Q: What does ωB97M-V//ωB97X-D3(BJ) give for gaseous SiCl3(OH) (name: trichloro(hydroxy)silane)?
A: The Cl 3p share of the orbital emptied by vertical ionization is 100 % and the root-mean-square radius of the orbital emptied by vertical ionization is 2.2 Å.

Q: What does transition-state theory on rev-vdW-DF2//r2SCAN+rVV10 give for the reaction [C4H8O]H* + Hf(NMe2)4 → [C4H8O]Hf(NMe2)3* + HNMe2 (Hf(NMe2)4 = tetrakis(dimethylamido)hafnium) at a full inhibitor layer of butanal (bound by butanal + H* → C4H9O*; 3.0 per nm²) on monoclinic ZrO2(-111), hydroxylated (4.5 bridging OH per nm²) (1.33 nm² cell, gas at 10 Pa) (remark: not checked against measurements; from a constrained structure, not a true saddle; the top may be a constrained point on the way into the layer; with estimated vibrations)?
A: The Arrhenius activation energy of the reaction from the adsorbed state (250 °C) is 0.90 eV, the log10 of the rate constant of the reaction from the adsorbed state in s⁻¹ (250 °C) is -0.9, the log10 of the reverse rate constant in s⁻¹ (250 °C) is 3.2 and the log10 of the reaction probability per collision (250 °C) is -14.7.

Task: estimate the hybrid DFT (HSE06) result for Ta on W's site beside O on Se's site in free-standing monolayer 2H-WSe2 (remark: not checked against measurements).
Answer: binding energy (positive if they attract) (between neutral defects) 0.32 eV

Q: What does rev-vdW-DF2 give for *CH3C(CH2)CHC(CH3)CH2O → *CH3C(CH)CHC(CH3)CH2O + *H over Ru(10-11)?
A: The C-H distance in the transition state (breaking bond) is 1.63 Å, the magnitude of the transition state's imaginary frequency (rigid slab) is 836 cm-1, the net Bader charge on the adsorbate in the transition state is -1.05 e and the zero-point correction to the forward barrier is -0.10 eV.

Task: estimate the r2SCAN ΔSCF result for the O atom (of those within 4 Å) whose 1s level changes most at interstitial H (charge -1) in a-In–Ga–Zn–O with cation ratio In:Ga:Zn = 1:3:2 (remark: not checked against measurements; a learned potential made the glass; without the cell's charged background, about 0.2 eV higher per unit of positive charge; some sites aren't minima in HSE06; some sites include a lasting rearrangement of the glass; most sites probably have a lower form).
Answer: core-level O 1s binding-energy shift (relative to its element's mean in the defect-free film, mean over 20 sites) -0.24 eV, core-level O 1s binding-energy shift (relative to its element's mean in the defect-free film, lowest of 20 sites) -1.07 eV, core-level O 1s binding-energy shift (relative to its element's mean in the defect-free film, highest of 20 sites) 0.32 eV, core-level O 1s binding-energy shift (relative to its element's mean in the defect-free film, mean over the 7 sites where it's bonded to 2 Ga and 1 Zn) -0.02 eV, core-level O 1s binding-energy shift (relative to its element's mean in the defect-free film, mean over the 4 sites where it's bonded to 1 In, 1 Ga and 1 Zn) -0.58 eV and core-level O 1s binding-energy shift (relative to its element's mean in the defect-free film, mean over the 3 sites where it's bonded to 1 In, 1 Ga and 2 Zn) -0.41 eV

Task: estimate the PBEsol on HSE06 geometries result for the (C_i–B_C) defect complex in 4H-SiC (4H polytype, charge 0, spin 1/2, on the quasi-cubic site of C, about Cs symmetry, nucleus: B with 1 C at 1.39 Å and 2 Si at 1.87 to 1.90 Å, part of the defect, 1.39 Å from the atom with the most spin) (remark: this charge is never the stable one).
Answer: isotropic ¹¹B hyperfine coupling a -12.2 MHz, axial ¹¹B hyperfine coupling b (A∥ = a + 2b) 7.41 MHz, quadrupole coupling eQVzz/h of ¹¹B 5.01 MHz and net spin on the atom (in its Voronoi cell) 0.084 electrons

Q: What does LAK + Boltzmann transport with a constant relaxation time give for SnHf in P213 (r2SCAN structure) (remark: the same calculation in r2SCAN missed its lab check on Hall coefficients for a constant mean free path; the lattice has imaginary phonons at 295 K in one or more functionals)?
A: The ordinary weak-field Hall coefficient at 295 K (negative if electron-like) is 0.721 ×10⁻¹⁰ m³/C.

Q: What does rev-vdW-DF2 on r2SCAN+rVV10 geometries give for one HF molecule in non-crystalline SiC hydrogenated to 42 at.% H (cell formula Si40C44H60) (at one cell's bottleneck, in a ring of 12 Si and 12 C atoms, centred 1.52 Å from the nearest atom of the undisturbed glass, closest contact H to H 1.15 Å) (remark: not checked against measurements; the glass is a bond-switching model)?
A: The barrier to permeation (highest point of the easiest path through the glass, relative to the free gas) is 0.87 eV and the barrier to diffusion (highest point of the easiest path through the glass, relative to the lowest site) is 1.14 eV.

Q: What does PBE0-D3(BJ)//ωB97X-D3(BJ) give for gaseous NEt2 (name: diethylaminyl radical) (remark: this method's mean absolute error is over its lab check's limit)?
A: The adiabatic electron affinity is 0.58 eV.

Task: estimate the LC-ωPBE-D3(BJ)/SMD//B3LYP-D4 with no outer waters and a literature proton hydration energy result for the aqueous equilibrium [FeF3(H2O)2]⁻ ⇌ [FeF3(OH)]²⁻ + H2O + H⁺ (remark: the same calculation in ωB97M-V/SMD missed its lab check; the method's mean absolute error on like measurements is 4.1 log units).
Answer: pKa at 25 °C 14.5

Q: What does hybrid DFT (HSE06) give for the (O_i–O_i) defect complex in β-Ga2O3 (charge -1, spin 1/2, about Ci symmetry, nucleus: Ga with 6 O at 1.93 to 2.13 Å, 2.6 Å from the atom with the most spin, mean of 2 alike) (remark: this charge is never the stable one; the isotropic part lacks core polarization)?
A: The principal ⁶⁹Ga hyperfine value (smallest in size) is -2.74 MHz, the principal ⁶⁹Ga hyperfine value (middle in size) is -5.11 MHz and the principal ⁶⁹Ga hyperfine value (largest in size) is -5.59 MHz.

Q: What does rev-vdW-DF2 give for the elementary step H2O* → OH* + H* on the Si-terminated (011) surface of PtSi (axes b < a < c)?
A: The O-H distance in the transition state (breaking bond) is 1.25 Å, the magnitude of the transition state's imaginary frequency (rigid slab) is 1162 cm-1, the net Bader charge on the adsorbate in the transition state is -0.29 e and the zero-point correction to the forward barrier is -0.14 eV.

Task: estimate the r2SCAN+rVV10 result for one triplet O2 molecule in amorphous Si4O5N2 (at one cell's lowest site, centred 2.67 Å from the nearest atom of the undisturbed glass, closest contact O to O 2.77 Å, at rest) (remark: a learned potential made the glass; the search can miss sites where the gas takes an electron or reacts).
Answer: harmonic wavenumber of the guest with the glass held still (highest mode) 1630 cm-1, harmonic wavenumber of the guest with the glass held still (2nd highest mode) 170 cm-1, harmonic wavenumber of the guest with the glass held still (3rd highest mode) 150 cm-1, harmonic wavenumber of the guest with the glass held still (4th highest mode) 120 cm-1, harmonic wavenumber of the guest with the glass held still (5th highest mode) 100 cm-1 and harmonic wavenumber of the guest with the glass held still (6th highest mode) 60 cm-1

Task: estimate the RPBE//rev-vdW-DF2 result for HI adsorbed on Si-terminated CoSi2(111) precovered with 7.2 I per nm² (1.12 nm² cell) (remark: the same calculation in rev-vdW-DF2 missed its lab check on clean surfaces).
Answer: adsorption energy (negative if bound) 0.20 eV

Q: What does LAK on r2SCAN geometries give for an O atom (bonded to 1 In, 1 Ga and 1 Zn at 1.80 to 2.10 Å) in InGaZnO4 in the amorphous phase (defect-free, quenched sample 8) (remark: such values missed their lab check; a learned potential made the glass)?
A: The quadrupole coupling C_Q of ¹⁷O is 4.96 MHz.

Q: What does hybrid DFT (HSE06) give for C on O's site in alpha-quartz SiO2 in P3221 (charge -1, spin 1/2, about C1 symmetry, nucleus: O with 2 Si at 1.59 to 1.64 Å, 2.81 Å from the atom with the most spin)?
A: The net p spin on the atom (in its PAW sphere) is 0.004 electrons.

Task: estimate the ωB97M-V/SMD//B3LYP-D4 with no outer waters result for [Zn(OH)(H2O)5]⁺ in aqueous solution (octahedral, singlet).
Answer: Wiberg bond order from Zn to hydroxide 0.23, lowest Wiberg bond order from Zn to water 0.09 and highest Wiberg bond order from Zn to water 0.10

Task: estimate the DFT (r2SCAN) result for an O atom (bonded to 3 In; to 4 In without the defect; 3.33 Å from the defect) at an O vacancy holding one H (charge -1; as H on metal; the missing O was bonded to 3 In; nearest metals In at 2.1 Å, In at 2.2 Å, In at 2.3 Å, In at 2.6 Å and In at 3.6 Å) in amorphous In-Ga-Zn oxide (In:Ga:Zn = 10:1:1) (remark: such values missed their lab check; a learned potential made the glass; it may ionize in a larger cell; metals trap two of the electrons, and in HSE06 such forms are almost never as stable as charge +1).
Answer: quadrupole coupling C_Q of ¹⁷O 3.47 MHz and field-gradient asymmetry η 0.63

Q: What does HSE06 at r2SCAN's lattice give for Al on Si's site in Si2N2O in Cmc21 (charge -1, C1 symmetry)?
A: The bond length Al-O (at the defect) is 1.715 Å.

Q: What does hybrid DFT (HSE06) give for Ge interstitial migration in c-In2O3 (path: the lowest for long-range travel, charge +4) (remark: depends on the cell's size; a rival form or path lies close; not checked against measurements)?
A: The migration volume (positive if pressure raises the barrier) is -3.8 Å³, the slope of the migration barrier with tensile biaxial strain in the (001) plane (minimum over orientations) is -173 meV/%, the slope of the migration barrier with tensile biaxial strain in the (001) plane (maximum over orientations) is 188 meV/%, the slope of the migration barrier with tensile strain under uniaxial stress along [110] (minimum over orientations) is -95 meV/% and the slope of the migration barrier with tensile strain under uniaxial stress along [110] (maximum over orientations) is 203 meV/%.

Task: estimate the ωB97M-V//ωB97X-D3(BJ) result for NbO(OH) → NbO + OH (gas phase) (remark: not checked against measurements).
Answer: bond dissociation energy at 0 K 4.70 eV

Task: estimate the transition-state theory on r2SCAN-D4//PBE0-D3(BJ) result for the gas-phase reaction Hf(NEtMe)4 + HF → HfF(NEtMe)3 + HNEtMe (remark: not checked against measurements; the reactants first form a complex; a lower saddle may have been missed; the barrier from the reactants' complex may be much higher).
Answer: log10 of the rate per molecule in s⁻¹ under 100 Pa of the co-reactant (400 °C) 6.4

Q: What does LDA on r2SCAN+rVV10 geometries give for a free-standing (010) film of 6 cation layers cut from polar orthorhombic (Pca21) HfO2 (polar axis c, with 1 × (3 O replaced by 2 N) on each face per 26 Å² cell) (remark: not checked against measurements)?
A: The surface energy (mean of both faces, relative to the crystal and free NH3 and H2O at 0 K) is 5.26 J/m2, the energy relative to the bulk monoclinic (P21/c) phase and free NH3 and H2O at 0 K is 1488.9 meV per cation, the energy of the crystal that it was cut from relative to the bulk monoclinic (P21/c) phase is 48.6 meV per cation, the energy change from the bare film (per 3 O replaced by 2 N, taking up NH3 and giving off H2O, negative if favorable) is 5.141 eV and the magnitude of the difference between its faces' vacuum levels is 0.00 eV.

Task: estimate the DFT (r2SCAN) result for an O atom (bonded to 2 In and 1 Ga; 3.00 Å from the defect) at an O vacancy holding one H (charge -1; as H on metal; the missing O was bonded to 2 In and 2 Ga; nearest metals Ga at 1.8 Å, Ga at 2.2 Å, In at 2.3 Å, In at 2.3 Å and Ga at 3.4 Å) in a-In–Ga–Zn–O with cation ratio In:Ga:Zn = 4:1:1 (remark: not checked against measurements; a learned potential made the glass; the structure isn't a minimum in HSE06; it may ionize in a larger cell; metals trap two of the electrons, and in HSE06 such forms are almost never as stable as charge +1; without the cell's charged background, about 0.2 eV higher per unit of positive charge; with the core hole its sign may differ).
Answer: initial-state O 1s binding-energy shift (relative to its element's mean in the defect-free film) -0.83 eV and initial-state O 1s binding-energy shift (relative to the same atom without the defect) 0.08 eV

Task: estimate the r2SCAN+rVV10//rev-vdW-DF2 result for CH3CHCH on Ni/Si-terminated NiSi(111) (remark: the same calculation in rev-vdW-DF2 missed its lab check).
Answer: formation energy (against CH4(g) and H2(g)) 1.50 eV

Task: estimate the HSE06 (relaxed in HSE06) result for substitutional F at the O site in a-InGaZnO with In:Ga:Zn = 2:1:2 (at an O site originally bonded to Zn at 1.88 Å, Ga at 2.07 Å, In at 2.16 Å, In at 2.34 Å, Fermi level at the conduction band minimum, against ½F2 and ½O2) (remark: a learned potential made the glass; not checked against measurements; one site in one model).
Answer: formation energy (charge +1) -1.03 eV and formation energy (charge -1) 0.04 eV

Task: estimate the r2SCAN+rVV10 with HSE06 band edges result for a Co_i center in InP (remark: a lower state may be missing; a further charge may be stable).
Answer: lowest stable charge 0.00 e

Q: What does PBEsol on HSE06 geometries give for B on Si's site next to interstitial Co in diamond cubic Si in Fd-3m (charge 0, spin 1, about C3v symmetry, nucleus: Si with 1 B at 2.09 Å and 3 Si at 2.39 Å, 4.26 Å from the atom with the most spin) (remark: the isotropic part lacks core polarization)?
A: The isotropic ²⁹Si hyperfine coupling a is 3.57 MHz and the axial ²⁹Si hyperfine coupling b (A∥ = a + 2b) is -0.22 MHz.

Task: estimate the PBE0-D3(BJ)/SMD//B3LYP-D4 result for HF-assisted hydrolysis of the Ge–Ge bond in the germanium cluster model Ge(GeH3)(OH)2-GeH3 in aqueous solution (3 further explicit waters, etchant at 1 mol/L, direct path with no adduct) (remark: this method missed its lab check; ωB97M-V's barriers for Ge and SiGe are far above those from measured etch rates).
Answer: Gibbs energy barrier at 25 °C (largest rise from the reactants or any minimum reached first) 139.3 kJ/mol and log10 of the Eyring rate per bond in s⁻¹ (25 °C, 1 mol/L of etchant) -11.6

Task: estimate the ωB97M-V//ωB97X-D3(BJ) result for the gas-phase DEA reaction RuI3 + e⁻ → RuI2⁻ + I (remark: not checked against measurements; unsure, as CCSD(T) disagrees).
Answer: thermochemical threshold energy at 0 K -1.80 eV

Task: estimate the HISS + transition-state theory with a kT/h prefactor result for an O vacancy near the interface of amorphous SiO2 on amorphous InGaZnO4 (2.2 Å into the amorphous InGaZnO4 from interface 2, total charge +1, reaction: H in the O vacancy → the vacancy + H on a nearby anion) (remark: one path at one site in one model; the products have a lower arrangement; not checked against measurements).
Answer: log10 of the zero-point-corrected reverse rate per second (at 125 °C) -0.7 and log10 of the zero-point-corrected reverse rate per second (at 400 °C) 5.1

Task: estimate the transition-state theory on r2SCAN+rVV10 result for the reaction [C5H4N]* + Ru(tmm)(CO)3 → [C5H4N]Ru(tmm)(CO)2* + CO (Ru(tmm)(CO)3 = tricarbonyl(trimethylenemethane)ruthenium) at a full inhibitor layer of pyridine (bound by pyridine → C5H4N* + H*; 3.8 per nm²) on pristine C54-TiSi2(001) (1.57 nm² cell, gas at 10 Pa) (remark: not checked against measurements; from a constrained structure, not a true saddle; the final products' energy is unknown; the slab has a lower form; with estimated vibrations).
Answer: log10 of the net rate per site in s⁻¹, ignoring competing reactions (150 °C) -45.5, log10 of the net rate per site in s⁻¹, ignoring competing reactions (250 °C) -37.3 and log10 of the net rate per site in s⁻¹, ignoring competing reactions (350 °C) -31.6